Computed values

the gas-phase reaction Ti(CH3CH(CH3)O)4 → Ti(CH3CH(CH2)O)(CH3CH(CH3)O)2 + CH3CH(CH3)OH was studied in PBE0-D3(BJ) (remark: the same calculation in ωB97M-V missed its lab check on main-group barriers; the saddle lies below the separated products), where its activation enthalpy ΔH‡ at 298 K, one step equals 192.6 kJ/mol and its ΔS‡ at 298 K and 1 bar for one step equals -27 J/(mol K).
the gas-phase reaction Te(OiPr)2 → Te(OH)(OiPr) + propene was studied in r2SCAN-D4//PBE0-D3(BJ) (remark: not checked against measurements), where its ΔH‡_298K for a single step equals 201.9 kJ/mol.
Within r2SCAN-D4//PBE0-D3(BJ), the gas-phase reaction AlH(N(CH3)2)2 → AlH2(N(CH3)2) + CH3NCH2 (remark: the same calculation in ωB97M-V missed its lab check on main-group barriers; the saddle lies below the separated products) is found to have an activation enthalpy ΔH‡ at 298 K, one step of 162.1 kJ/mol.
Within ωB97M(2)//PBE0-D3(BJ), the gas-phase reaction BiH2(OEt) → BiH + EtOH (remark: not checked against measurements; the products need a change of spin) is found to have a ΔH‡_298K for a single step of 149.0 kJ/mol.
Within ωB97M(2)//PBE0-D3(BJ), the gas-phase reaction Ta(iBu)Cl4 → TaHCl4 + Me2C=CH2 (remark: not checked against measurements; the saddle lies below the separated products) is found to have a ΔH‡_298K for a single step of 79.4 kJ/mol.
Within PBE0-D3(BJ)//ωB97X-D3(BJ), the gas-phase abstraction Mo((CH3)3CN)2(N(CH3)2)2 + H → Mo(CH3C(CH2)(CH3)N)((CH3)3CN)(N(CH3)2)2 + H2 (remark: the same calculation in ωB97M-V missed its lab check on activation energies) is found to have an enthalpy of the doublet transition state relative to the separated reactants at 298 K of 26.6 kJ/mol.
the homogeneous gas-phase protolytic reaction between WCl6 and CH3OH producing W(CH3O)Cl5 and HCl was studied in PW6B95-D3(BJ)//ωB97X-D3(BJ) (ωB97X-V for some structures) (remark: the same calculation in ωB97M-V missed its lab check on activation energies; part of the path wasn't followed, so the barrier may be higher), where its activation enthalpy ΔH‡ at 298 K for the singlet pathway from isolated reactants equals 68.5 kJ/mol.
the gas-phase reaction SiH3(NC4H8) → SiH2 + pyrrolidine (NC4H8: pyrrolidino) was studied in CCSD(T)//PBE0-D3(BJ) (remark: not checked against measurements; the saddle lies below the separated products), where its ΔH‡_298K for a single step equals 276.2 kJ/mol.
Within r2SCAN-D4//ωB97X-D3(BJ), the gas-phase reaction Al(CH3CH(CH3)O)(CH3)2 + cyclo[NHSiH2NHSiH2] → Al(NHSiH2NHSiH2CH3)(CH3CH(CH3)O)(CH3) (second reactant: a molecular model of a silazane ring of two Si; surface modeled: silicon nitride) (remark: not checked against measurements; a structure keeps a stray imaginary mode) is found to have an activation enthalpy ΔH‡ at 298 K for the singlet pathway from isolated reactants of -35.7 kJ/mol.
the gas-phase reaction Ir(hfac)(CO)2 + H2 → IrH(CO)2 + Hhfac (hfac: hexafluoroacetylacetonato) was studied in ωB97M-V (remark: not checked against measurements; the saddle lies below the separated products; oxidative addition wasn't searched), where its ΔH‡ (298 K), one step, relative to separated reactants equals 108.5 kJ/mol, its one-step Gibbs free energy barrier at 298 K and 1 bar relative to the separated reactants equals 137 kJ/mol, its one-step Gibbs free energy barrier at 500 K and 1 bar relative to the separated reactants equals 159 kJ/mol, its one-step Gibbs free energy barrier at 700 K and 1 bar relative to the separated reactants equals 182 kJ/mol and its S(TS) − ΣS(separated reactants) at 298 K and 1 bar, one step equals -97 J/(mol K).
Within PBE0-D3(BJ)//ωB97X-D3(BJ), the homogeneous gas-phase protolytic reaction between GeCl4 and HCOOH producing GeCl3OCHO and HCl (remark: the same calculation in ωB97M-V missed its lab check on activation energies) is found to have an activation enthalpy ΔH‡ at 298 K for the singlet pathway from isolated reactants of 65.3 kJ/mol.
Within ωB97M(2)//PBE0-D3(BJ), the gas-phase reaction InH2(SH) → InH + H2S (remark: not checked against measurements) is found to have a ΔH‡_298K for a single step of 207.8 kJ/mol.
the gas-phase reaction V(OMe)4 + NH3 → V(NH2)(OMe)3 + MeOH was studied in ωB97M(2)//PBE0-D3(BJ) (remark: not checked against measurements; the barrier from the reactants' complex may be much higher), where its ΔH‡ (298 K), one step, relative to separated reactants equals 51.3 kJ/mol.
Within PBE0-D3(BJ), the gas-phase reaction Se(NiPr2)2 → Se(NHiPr)(NiPr2) + propene (remark: not checked against measurements) is found to have a ΔH‡_298K for a single step of 257.6 kJ/mol and a Δ‡S (one step, 298 K, 1 bar) of -10 J/(mol K).
Within ωB97M(2)//PBE0-D3(BJ), the gas-phase reaction Ge(dmamp)2 + HF → GeF(dmamp) + Hdmamp (dmamp: 1-dimethylamino-2-methyl-2-propoxo) (remark: not checked against measurements; the reactants first form a complex; the barrier from the reactants' complex may be much higher) is found to have a ΔH‡ (298 K), one step, relative to separated reactants of 5.2 kJ/mol.
Within PBE0-D3(BJ), the gas-phase reaction P(NEtMe)3 → P(NHMe)(NEtMe)2 + C2H4 (remark: not checked against measurements) is found to have a ΔH‡_298K for a single step of 267.8 kJ/mol and a Δ‡S (one step, 298 K, 1 bar) of -9 J/(mol K).
Within PBE0-D3(BJ)//ωB97X-D3(BJ), the gas-phase oxidative addition Ru(acac)2(CO) + NH3 → RuH(acac)2(NH2)(CO) (acac: acetylacetonate) (remark: the same calculation in ωB97M-V missed its lab check on activation energies) is found to have an activation enthalpy ΔH‡ at 298 K for the singlet pathway from isolated reactants of 201.6 kJ/mol.
Within PBE0-D3(BJ)//ωB97X-D3(BJ), the gas-phase reaction Hf(CH3O)3Cp + SiF(OH)(OSiH3)2 → Hf(OSiF(OSiH3)2)(CH3O)3 + CpH (second reactant: a molecular model of a silanol beside a fluoride; surface modeled: silica) (remark: not checked against measurements) is found to have an activation enthalpy ΔH‡ at 298 K for the singlet pathway from isolated reactants of 14.1 kJ/mol.
Within ωB97M-V//ωB97X-D3(BJ), the gas-phase ligand exchange WCl5 + Si2H6 → WHCl4 + SiH3SiH2Cl (remark: not checked against measurements; strong spin-orbit coupling is left out) is found to have an enthalpy of the doublet transition state relative to the separated reactants at 298 K of 50.5 kJ/mol.
Within PBE0-D3(BJ), the gas-phase reaction Ti(NEt2)4 + H2 → TiH(NEt2)3 + HNEt2 (remark: not checked against measurements) is found to have a ΔH‡ (298 K), one step, relative to separated reactants of 103.2 kJ/mol and a S(TS) − ΣS(separated reactants) at 298 K and 1 bar, one step of -137 J/(mol K).
Within PBE0-D3(BJ)//ωB97X-D3(BJ), the vapor-phase reaction of Cu(acac)2 with Zn(C2H5)2 to form Cu(C2H5)(acac) and Zn(C2H5)(acac) (acac: acetylacetonate) (remark: not checked against measurements; the saddle lies below the separated products) is found to have an enthalpy of the doublet transition state relative to the separated reactants at 298 K of -19.9 kJ/mol.
Within ωB97M-V//PBE0-D3(BJ), the gas-phase reaction AlH3(NMe3) → AlH(NMe3) + H2 (remark: not checked against measurements) is found to have a ΔH‡_298K for a single step of 274.1 kJ/mol, a ΔG‡ (298 K, 1 bar), one step of 270 kJ/mol, a ΔG‡ (500 K, 1 bar), one step of 268 kJ/mol and a ΔG‡ (700 K, 1 bar), one step of 265 kJ/mol.
the gas-phase reaction GeH3Me → GeH2 + CH4 was studied in CCSD(T)//PBE0-D3(BJ) (remark: the same calculation in ωB97M-V missed its lab check), where its ΔH‡_298K for a single step equals 248.3 kJ/mol.
Within PBE0-D3(BJ)//ωB97X-D3(BJ), the gas-phase protolysis WH2Cp2 + HCl → WH2CpCl + CpH (remark: the same calculation in ωB97M-V missed its lab check on activation energies; the saddle lies below the separated products; a far lower saddle may exist) is found to have an activation enthalpy ΔH‡ at 298 K for the singlet pathway from isolated reactants of 100.4 kJ/mol.